Compound, System, Theory, Remark, Result
"bare tetragonal SrTiO3(001), SrO-ended", "ordered monolayer of the carboxylic acid C7H6O2 (R-COOH → RCOO* + H*, R = phenyl, H* on a surface anion), 4.95 molecules per nm², 3 per cell", rev-vdW-DF2, not checked against measurements, "reaction energy per molecule (from the uncoated surface and the gas, negative if favourable) -2.24 eV; reaction energy per area (from the uncoated surface and the gas, negative if favourable) -11.1 eV/nm²"
uncoated Cu2O(111) substrate, "ordered monolayer of the carboxylic acid C12H25NO2 (R-COOH → RCOO* + H*, R = 11-aminoundecyl, H* on a surface anion), 3.23 molecules per nm², 1 per cell", rev-vdW-DF2, "not checked against measurements; a non-stoichiometric surface may be more stable; protons moved, so the layer isn't quite the equation's product; includes a rearrangement of the surface", "reaction energy per molecule (from the uncoated surface and the gas, negative if favourable) -2.42 eV; reaction energy per area (from the uncoated surface and the gas, negative if favourable) -7.8 eV/nm²"
bare Rh(111), "ordered monolayer of the thiol C7H8S (R-SH → RS* + ½ H2, R = benzyl), 3.22 molecules per nm², 1 per cell", optB88-vdW on rev-vdW-DF2 geometries, not checked against measurements, "reaction energy per molecule (from the uncoated surface and the gas, negative if favourable) -2.51 eV"
uncoated RuAl(110) substrate, "ordered monolayer of the sulfonic acid C10H5F17O3S (R-SO3H → RSO3* + ½ H2, R = 1H,1H,2H,2H-perfluorodecyl), 2.66 molecules per nm², 1 per cell", BEEF-vdW on rev-vdW-DF2 geometries, not checked against measurements; r2SCAN+rVV10's magnetism here may be an artefact, "reaction energy per molecule (from the uncoated surface and the gas, negative if favourable) -2.19 eV; work function of the uncoated surface 4.91 eV"
bare rutile SnO2(110), "ordered monolayer of the thiol C11H24OS (R-SH → RS* + H*, R = 11-hydroxyundecyl, H* on a surface anion), 2.33 molecules per nm², 1 per cell", BEEF-vdW on rev-vdW-DF2 geometries, not checked against measurements; sensitive to the slab's thickness, "reaction energy per molecule (from the uncoated surface and the gas, negative if favourable) -2.26 eV"
bare Ru(0001), "ordered monolayer of the carboxylic acid C8H8O2 (R-COOH → RCOO* + ½ H2, R = benzyl), 3.17 molecules per nm², 1 per cell", optB88-vdW on rev-vdW-DF2 geometries, not checked against measurements, "reaction energy per molecule (from the uncoated surface and the gas, negative if favourable) -2.04 eV"
unmodified copper (100), "ordered monolayer of the alkyne C12H5F17 (R-C≡CH → RCC* + ½ H2, R = 1H,1H,2H,2H-perfluorodecyl), 2.63 molecules per nm², 1 per cell", BEEF-vdW on rev-vdW-DF2 geometries, not checked against measurements, "reaction energy per molecule (from the uncoated surface and the gas, negative if favourable) -1.44 eV; work function of the uncoated surface 4.73 eV"
unmodified platinum (111), "ordered monolayer of the amine C18H39N (R-NH2 → RNH2*, R = octadecyl), 3.75 molecules per nm², 1 per cell", BEEF-vdW on rev-vdW-DF2 geometries, not checked against measurements, "reaction energy per molecule (from the uncoated surface and the gas, negative if favourable) -1.86 eV; work function of the uncoated surface 5.93 eV"
unmodified silver (111), "ordered monolayer of the amine C4H11N (R-NH2 → RNH2*, R = butyl), 3.97 molecules per nm², 2 per cell", r2SCAN+rVV10 on rev-vdW-DF2 geometries, not checked against measurements; not every molecule is bonded to the surface, "reaction energy per molecule (from the uncoated surface and the gas, negative if favourable) -0.91 eV"
bare MgO(100), "ordered monolayer of the sulfonic acid C10H5F17O3S (R-SO3H → RSO3* + H*, R = 1H,1H,2H,2H-perfluorodecyl, H* on a surface anion), 3.25 molecules per nm², 2 per cell", rev-vdW-DF2, not checked against measurements, "reaction energy per molecule (from the uncoated surface and the gas, negative if favourable) -2.69 eV; reaction energy per area (from the uncoated surface and the gas, negative if favourable) -8.7 eV/nm²"
uncoated NiAl(110) substrate, "ordered monolayer of the phosphonic acid C6H7O3P (R-PO(OH)2 → RPO3H* + ½ H2, R = phenyl), 3.46 molecules per nm², 2 per cell", rev-vdW-DF2, not checked against measurements, "reaction energy per molecule (from the uncoated surface and the gas, negative if favourable) -2.57 eV; reaction energy per area (from the uncoated surface and the gas, negative if favourable) -8.9 eV/nm²; work function of the uncoated surface 4.91 eV"
unmodified gold (111), "ordered monolayer of the amine C4H11N (R-NH2 → RNH2*, R = butyl), 5.49 molecules per nm², 2 per cell", optB88-vdW on rev-vdW-DF2 geometries, not checked against measurements; without the herringbone reconstruction; not every molecule is bonded to the surface, "reaction energy per molecule (from the uncoated surface and the gas, negative if favourable) -1.04 eV"
hydroxylated α-Al2O3(0001) surface with 15.3 bridging OH groups per nm², "ordered monolayer of the aminosilane C15H33NSi (O-H* + R-SiMe2(NMe2) → O-SiMe2R* + HNMe2, R = undec-10-enyl), 2.56 molecules per nm², 2 per cell", r2SCAN+rVV10 on rev-vdW-DF2 geometries, not checked against measurements, "reaction energy per molecule (from the uncoated surface and the gas, negative if favourable) -0.97 eV"
unmodified aluminum (111), "ordered monolayer of the phosphonic acid C10H6F17O3P (R-PO(OH)2 → RPO3* + H2, R = 1H,1H,2H,2H-perfluorodecyl), 2.9 molecules per nm², 1 per cell", BEEF-vdW on rev-vdW-DF2 geometries, not checked against measurements; a thicker slab binds a little more weakly, "reaction energy per molecule (from the uncoated surface and the gas, negative if favourable) -3.93 eV"
unmodified rhenium (0001), "ordered monolayer of the carboxylic acid C9H18O2 (R-COOH → RCOO* + ½ H2, R = octyl), 3.81 molecules per nm², 1 per cell", rev-vdW-DF2, not checked against measurements, "reaction energy per molecule (from the uncoated surface and the gas, negative if favourable) -2.05 eV; reaction energy per area (from the uncoated surface and the gas, negative if favourable) -7.8 eV/nm²; work function of the uncoated surface 5.29 eV"
uncoated AlN(10-10) substrate, "ordered monolayer of the carboxylic acid C7H5F9O2 (R-COOH → RCOO* + H*, R = 1H,1H,2H,2H-perfluorohexyl, H* on a surface anion), 3.24 molecules per nm², 1 per cell", BEEF-vdW on rev-vdW-DF2 geometries, not checked against measurements, "reaction energy per molecule (from the uncoated surface and the gas, negative if favourable) -4.90 eV"